{"formula": "aqueous [Rh(OH)4(H2O)2]⁻", "case": "octahedral, singlet", "xc": "B3LYP-D4/C-PCM with no outer waters", "minimum Rh–OH bond distance [angstrom]": 1.995, "d_max(Rh–OH) [angstrom]": 2.051, "bond length R(Rh–OH₂) [angstrom]": 2.156}